Calculated properties

## low-density amorphous structure of InGaZnO$_{4}$ at 4.75 grams per cubic centimetre, In atom (bonded to 5 O; 2.68 Å from the defect) at interstitial H (charge -1; as a hydroxyl; nearest metals Zn at 2.6 Å, In at 2.7 Å, Ga at 2.7 Å, Zn at 2.8 Å and Ga at 2.9 Å)
DFT-r2SCAN results
remark: such values missed their lab check, which had only other elements; a learned potential made the glass; metals trap two of the electrons, and in HSE06 such forms are almost never as stable as charge +1; includes a lasting rearrangement of the glass
quadrupole coupling C_Q of ¹¹⁵In: 127 MHz
field-gradient asymmetry η: 0.78

## In-Ga-Zn oxide (amorphous, 1:1:2 metal atomic ratio), In atom (bonded to 6 O; 3.65 Å from the defect) at an O vacancy (charge +2; the missing O was bonded to 1 In and 3 Zn; nearest metals In at 2.1 Å, Zn at 2.3 Å, Zn at 2.5 Å, Zn at 2.8 Å and Ga at 3.4 Å)
DFT-r2SCAN results
remark: such values missed their lab check, which had only other elements; a learned potential made the glass
quadrupole coupling C_Q of ¹¹⁵In: -288 MHz
field-gradient asymmetry η: 0.51

## In-Ga-Zn oxide (amorphous, 10:1:1 metal atomic ratio), In atom (bonded to 5 O and 1 H; to 5 O without the defect; 1.95 Å from the defect) at an O vacancy holding two H (charge 0; as two H on metals; the missing O was bonded to 3 In and 1 Zn; nearest metals In at 2.1 Å, In at 2.2 Å, Zn at 2.3 Å, In at 3.1 Å and In at 3.2 Å)
LAK on r²SCAN geometries results
remark: such values missed their lab check, which had only other elements; a learned potential made the glass
quadrupole coupling C_Q of ¹¹⁵In: -183 MHz

## In-Ga-Zn oxide (amorphous, 4:2:3 metal atomic ratio), In atom (bonded to 5 O; to 6 O without the defect; 2.90 Å from the defect) at an O vacancy holding two H (charge +2; as one H on metal and a hydroxyl; the missing O was bonded to 3 In and 1 Zn; nearest metals In at 2.0 Å, Zn at 2.1 Å, In at 2.3 Å, In at 2.7 Å and Ga at 3.1 Å)
LAK on r²SCAN geometries results
remark: such values missed their lab check, which had only other elements; a learned potential made the glass
quadrupole coupling C_Q of ¹¹⁵In: 213 MHz

## In-Ga-Zn oxide (amorphous, 4:1:1 metal atomic ratio), In atom (bonded to 6 O; 3.63 Å from the defect) at interstitial H (charge -1; as H on metal; nearest metals In at 1.9 Å, In at 2.2 Å, In at 2.5 Å, In at 2.6 Å and Zn at 3.2 Å)
HSE06 on r²SCAN geometries results
remark: such values missed their lab check, which had only other elements; a learned potential made the glass; usually not the lowest form at this charge; includes a lasting rearrangement of the glass
quadrupole coupling C_Q of ¹¹⁵In: 206 MHz

## In-Ga-Zn oxide (amorphous, 3:1:1 metal atomic ratio), In atom (with a share of the trapped electrons; neighbours O at 2.17, 2.17, 2.18 and 2.40 Å; nearest metal Zn at 2.75 Å; 1.66 Å from the defect) at an O vacancy (charge 0; the missing O was bonded to 2 In and 2 Zn; nearest metals In at 1.7 Å, Zn at 2.1 Å, In at 2.2 Å, Zn at 2.6 Å and Ga at 3.2 Å)
DFT-r2SCAN results
remark: such values missed their lab check, which had only other elements; a learned potential made the glass
quadrupole coupling C_Q of ¹¹⁵In: 205 MHz
field-gradient asymmetry η: 0.48

## amorphous In-Ga-Zn oxide (In:Ga:Zn = 5:1:6), In atom (bonded to 5 O at 2.04 to 2.41 Å), defect-free, quenched sample 3
DFT-r2SCAN results
remark: such values missed their lab check, which had only other elements; a learned potential made the glass
quadrupole coupling C_Q of ¹¹⁵In: -346 MHz
field-gradient asymmetry η: 0.58

## amorphous In-Ga-Zn oxide (In:Ga:Zn = 2:1:1), In atom (bonded to 4 O at 2.04 to 2.16 Å), defect-free, quenched sample 3
HSE06 on r²SCAN geometries results
remark: such values missed their lab check, which had only other elements; a learned potential made the glass; the sign means little, as η is near 1
quadrupole coupling C_Q of ¹¹⁵In: -277 MHz

## In-Ga-Zn oxide (amorphous, 3:1:2 metal atomic ratio), In atom (neighbours O at 2.05, 2.22, 2.33, 2.44 and 2.63 Å; H at 1.70 Å; nearest metal Zn at 3.05 Å; 1.7 Å from the defect) at interstitial H (charge -1; as H on metal; nearest metals In at 1.7 Å, Ga at 1.9 Å, Zn at 2.9 Å, Ga at 3.0 Å and Ga at 3.2 Å)
HSE06 on r²SCAN geometries results
remark: such values missed their lab check, which had only other elements; a learned potential made the glass; usually not the lowest form at this charge
quadrupole coupling C_Q of ¹¹⁵In: -606 MHz
field-gradient asymmetry η: 0.28

## amorphous In2O3, In atom (bonded to 6 O and 1 H; to 6 O without the defect; 2.03 Å from the defect) at interstitial H (charge -1; as H on metal; nearest metals In at 1.9 Å, In at 2.0 Å, In at 2.9 Å, In at 3.0 Å and In at 3.2 Å)
HSE06 on r²SCAN geometries results
remark: such values missed their lab check, which had only other elements; a learned potential made the glass; usually not the lowest form at this charge; the sign means little, as η is near 1
quadrupole coupling C_Q of ¹¹⁵In: -116 MHz